First-principles data

Task: estimate the PBEsol on r2SCAN geometries result for La_Ta in TaSi2 (tantalum disilicide) (No. 180) (chemical potentials bounded by the elemental phases or spontaneous vacancy formation, competing compounds not considered) (remark: not checked against measurements).
Answer: heat of solution of bulk lanthanum at the Ta-rich limit 3.93 eV and heat of solution of bulk lanthanum at the Si-rich limit 2.19 eV

Q: What does RPBE on r2SCAN geometries give for W_Si in NbSi2 (niobium disilicide) (No. 180) (remark: not checked against measurements)?
A: The solution energy of W relative to bulk W and bulk Si is 2.57 eV.

Q: What does r2SCAN+rVV10 on r2SCAN geometries give for tantalum interstitial in hydrogenated silicon nitride glass (SiN:H), 20 at.% hydrogen (charge q = +3, EF − E_VBM = Eg/2, mean of the per-cell minimum-energy sites) (remark: not checked against measurements; the glass is a bond-switching model; the glass settled further in some cells)?
A: The E_sol vs. bulk Ta is 4.75 eV and the solution energy (atomic Ta reference) is -3.55 eV.

Task: estimate the r2SCAN+rVV10 on rescaled r2SCAN geometries result for one F atom captured by the Mo monovacancy in MoN (molybdenum mononitride) (No. 62) (F in V_Mo (2 Mo, 3 N nearby), displaced host N, solution energy with vacancy formation, F from HF, H2 released, μ_Mo = elemental Mo) (remark: not checked against measurements; the defect's cell may have distorted, which slightly raises its energy).
Answer: energy of solution ΔE_sol (ZPE not included) 3.37 eV and dissolution energy with r2SCAN zero-point correction 3.33 eV

Q: What does PBEsol on r2SCAN geometries give for Ge_i in titanium aluminum carbide Ti2AlC (No. 194) (remark: not checked against measurements)?
A: The E_sol(Ge) vs. bulk Ge is 0.14 eV.

Task: estimate the RPBE on r2SCAN geometries result for Ge_W in W2C (ditungsten carbide) (No. 162) (chemical potentials bounded by the elemental phases or spontaneous vacancy formation, competing compounds not considered) (remark: not checked against measurements).
Answer: heat of solution of bulk germanium at the W-rich limit 2.86 eV and heat of solution of bulk germanium at the C-rich limit 2.81 eV

Q: What does RPBE on r2SCAN geometries give for Co on Rh's site in RhAl (Pm-3m) (rich limits set by the pure elements or spontaneous vacancies, ignoring other compounds) (remark: not checked against measurements)?
A: The heat of solution of bulk cobalt at the Rh-rich limit is 0.93 eV and the heat of solution of bulk cobalt at the Al-rich limit is -0.66 eV.

Task: estimate the PBEsol on r2SCAN geometries result for an extra Rh atom in amorphous MgAl2O4 (charge +3, Fermi level at mid-gap, mean over cells' lowest sites) (remark: not checked against measurements; a learned potential made the glass).
Answer: E_sol vs. bulk Rh 4.75 eV and solution energy (atomic Rh reference) -1.93 eV

Task: estimate the RPBE on rescaled r2SCAN geometries result for one O atom captured by the P monovacancy in MoP (molybdenum phosphide) (No. 187) (O coordinated by 3 Mo, vacancy formation energy included, O from H2O releasing H2, removed P referenced to elemental P) (remark: not checked against measurements).
Answer: energy of solution ΔE_sol (ZPE not included) 3.29 eV and dissolution energy with r2SCAN zero-point correction 3.07 eV

Q: What does optB86b-vdW on r2SCAN geometries give for Ir_Ni in NiSi (nickel monosilicide) (No. 62) (chemical potentials bounded by the elemental phases or spontaneous vacancy formation, competing compounds not considered) (remark: not checked against measurements)?
A: The heat of solution of bulk iridium at the Ni-rich limit is -0.38 eV and the heat of solution of bulk iridium at the Si-rich limit is -1.36 eV.

Q: What does PBEsol on r2SCAN geometries give for an added Pd atom in a-Ti37Al27C36 (largest-void insertion with ionic relaxation, mean of the per-site values) (remark: not checked against measurements; a learned potential made the glass; an estimate, as the glass settled further at some sites)?
A: The E_sol vs. bulk Pd is -1.04 eV.

Q: What does r2SCAN+rVV10 give for one Ar atom in Ga2O3 (amorphous) (most stable site in a single supercell, center 1.28 Å from the nearest unperturbed host atom, shortest guest–host distance d(Ar–O) = 2.69 Å) (remark: not checked against measurements; a learned potential made the glass; bonds of the glass change)?
A: The solution energy (relative to the free gas, negative if bound) is 0.77 eV and the ZPE correction to the solution energy is 0.03 eV.